First-principles data

r²SCAN+rVV10 run on a-SiO2 (4.1 OH/nm²), band of the antisymmetric C-H stretch of CH3 bonded to Si (4 modes per cell) at the reacting site after the step O-H* + SiMe3(NMe2) → O-SiMe2(NMe2)* + CH4, in-plane cell area of 1.5 nm² (remark: one small patch, and a learned potential made the glass; noisy force constants; the product may have lower forms) finished: longitudinal interatomic force constant (Cartesian IFC) of the bond = 30.2 eV/Å²
HSE06 on r²SCAN geometries run on InGaZnO4 (amorphous, quench rate = 270 K/ps), Ga atom (neighbours O at 1.85, 1.87, 1.96 and 2.06 Å; H at 1.67 Å; nearest metal Zn at 2.82 Å; 1.67 Å from the defect) at interstitial H (charge -1; as H on metal; nearest metals Ga at 1.7 Å, Ga at 1.8 Å, Ga at 2.5 Å, In at 2.8 Å and Ga at 3.2 Å) (remark: such values missed their lab check; a learned potential made the glass; usually not the lowest form at this charge; includes a lasting rearrangement of the glass) finished: C_Q(⁷¹Ga) = 7.5 MHz, electric field gradient asymmetry parameter = 0.54
r²SCAN+rVV10 run on amorphous HfO2 with 6.7 OH per nm², reaction O-H* + HfCpCl3 → O-HfCl3* + CpH (HfCpCl3 = trichloro(cyclopentadienyl)hafnium) at a full inhibitor layer of bis(dimethylamino)dimethylsilane (bound by SiMe2(NMe2)2 + H* → SiC4H12N* + C2H7N; 1.7 per nm²), less one molecule per cell,, 1.19 nm² cell (remark: not checked against measurements; a higher saddle may lie on the way; an unconfirmed saddle; one patch of a glass that a learned potential made; other bonds change too) finished: ΔETS (vs. separated reactants) = -0.90 eV, activation barrier from the adsorbed state = 0.40 eV, TS energy on the inhibited surface relative to that on the uninhibited surface, each at its best site = 0.33 eV
RPBE ΔSCF on r²SCAN+rVV10 geometries run on 0.5 ML O(3-fold hollow)/Mo(110)-(2×1), C atom (bonded to 3 H and N; one of 2 alike) of intact adsorbed HNMe2, areal coverage of 0.89 per square nanometer (remark: its lab check passed, but had no case like this) finished: EB(C 1s) (EF = 0, calibrated to one experimental line) = 285.75 eV
RPBE//rev-vdW-DF2 run on adsorbed RuF3 on Ru(0001) (remark: the same calculation in rev-vdW-DF2 missed its lab check on binding energies; some starts fell apart, so it may be short-lived) finished: harmonic Gibbs free energy of adsorption at 10 Pa and 200 °C = -1.68 eV, harmonic Gibbs free energy of adsorption at 10 Pa and 300 °C = -1.38 eV, harmonic Gibbs free energy of adsorption at 10 Pa and 400 °C = -1.08 eV
PBEsol run on Si(100)-(2×1), with one NH2 and one H on each dimer, and every NH2 on the same side of the row, band of the scissor of NH2 bonded to Si (2 modes per cell) at the reacting site after the step N-H* + HfCl4 → N-HfCl3* + HCl, 1.2 nm² cell (remark: the product may have lower forms) finished: intensity-weighted ⟨ν̃_harm⟩ = 1500 cm-1
r2SCAN run on the Al adatom on Al-terminated CsCl-type OsAl(100), ideal cut, lowest-energy termination (remark: this method missed its lab check on pure metals' adatoms; uses lower magnetic states in which it wasn't relaxed) finished: migration energy barrier = 0.46 eV, activation energy Q for diffusion, formation plus migration, at exact stoichiometry and 300 °C = 2.06 eV
transition-state theory on optB88-vdW//r²SCAN+rVV10 run on clean W(110), reaction MoCl5 → MoCl4* + Cl* at a full inhibitor layer of trimethylamine (bound by NMe3 → C3H8N* + ½ H2; 3.4 per nm²), less one molecule per cell,, cell footprint 1.48 nm², gas pressure set to 10 Pa (remark: not checked against measurements; an unconfirmed saddle; other bonds change too; with estimated vibrations) finished: log10 of the net rate per site in s⁻¹ at 250 °C, ignoring competing reactions = 4.1, log10 of the net rate per site in s⁻¹ at 400 °C, ignoring competing reactions = 4.1, log10 of the net rate per site in s⁻¹ at 550 °C, ignoring competing reactions = 4.0
r²SCAN+rVV10 run on wurtzite-type Zn0.67Mg0.33O containing Y at 4.17% of cation sites and charge-balancing cation vacancies at 2.08% of cation sites, fully relaxed, one Zn29Mg16Y2O48 SQS, uniform switching through the layered hexagonal (P6_3/mmc) structure (remark: not checked against measurements) finished: polarisation switching barrier = 28.8 meV per formula unit, E_reversed − E_initial (dopants fixed in place) = 0.8 meV per formula unit
r²SCAN-D4/SMD//B3LYP-D4 run on the aqueous cleavage of the Ti-N bond of Ti(OH)3-NHTi(OH)3 (a cluster model of the oxidised surface of a nitride of Ti) by NH2OH (by its O), 3 further explicit waters, etchant at 1 mol/L, a path on which the metal first binds the new group (remark: this method missed its lab check; in ωB97M-V/SMD it lies below a neighboring minimum, so is no barrier from that side; includes the metal's uptake of water; the metal may hold too few waters; forms with a further bridge, which can be much lower, were left out) finished: Gibbs free energy of the first transition state (Ti-O bond formation) relative to the separated reactants at 25 °C = -12.2 kJ mol⁻¹, relative Gibbs energy of TS2 (hydrogen transfer, 25 °C, separated reactants as zero) = -23.8 kJ mol⁻¹
B2GP-PLYP-D3(BJ)//ωB97X-D3(BJ) run on gas-phase DI process e⁻ + Sn(O2CH) → Sn + O2CH⁺ + 2e⁻ accompanied by isomerization of the fragment ion (remark: not checked against measurements; an atom's spin-orbit lowering may be too small) finished: thermochemical threshold at 0 K = 11.63 eV
rev-vdW-DF2 run on AlCl3 adsorbed on the clean TiN(100) surface, adsorbed as the whole molecule, 0.86 per square nanometre (remark: the same calculation in r2SCAN+rVV10 missed its lab check) finished: adsorption energy using one-half the total energy of free Al2Cl6 as the zero = -2.01 eV
HSE06 on r²SCAN geometries run on extra lanthanum atom in CH2-bridged organosilicate glass (SiCOH) with a CH2 bridge fraction of 0.25, q = +2, midgap Fermi level, mean over the most stable site in each supercell (remark: not checked against measurements; the glass is a bond-switching model) finished: solution energy relative to an isolated La atom = -3.33 eV
rev-vdW-DF2//r²SCAN+rVV10 run on AlCl3 adsorbed on β-Si3N4(10-10) with 4.5 NH2 and 4.5 NH per nm², coverage 0.76 per nm², intact (remark: not checked against measurements; counts from the monomer, though the vapour can be largely dimers) finished: adsorption energy (negative if bound) = -2.48 eV
rev-vdW-DF2//r²SCAN+rVV10 run on wurtzite CoO(0001) with 5.7 bridging OH per nm² (a model of cobalt's native oxide), inhibitor layer of (dimethylamino)trimethylsilane (bound by SiMe3(NMe2) + H* → SiC3H9* + C2H7N), 1.40 nm² cell (remark: r2SCAN+rVV10 missed its lab check on layers' densities and losses; this layer may not form; this method nearly closes the oxide's gap) finished: coverage-dependent reaction energy per added molecule (0 to 0.7 molecules per nm²) = -0.76 eV, coverage-dependent reaction energy per added molecule (0.7 to 1.4 molecules per nm²) = -0.70 eV, coverage-dependent reaction energy per added molecule (1.4 to 2.1 molecules per nm²) = -0.90 eV, coverage-dependent reaction energy per added molecule (2.1 to 2.8 molecules per nm²) = -1.05 eV, coverage-dependent reaction energy per added molecule (2.8 to 3.6 molecules per nm²) = 1.23 eV
r²SCAN+rVV10 run on rock salt ZnO with Cd on 33.3% of the cation sites, stress-free, one quasi-random Zn32Cd16O48 cell (remark: not checked against measurements) finished: lattice constant a = 4.417 Å
r²SCAN-D4//ωB97X-D3(BJ) run on appearance of Cl⁺ from gaseous TiCl2(NH2) under electron impact (co-products: TiCl(NH2) + 2 e⁻) (remark: not checked against measurements) finished: thermochemical threshold at 0 K = 18.00 eV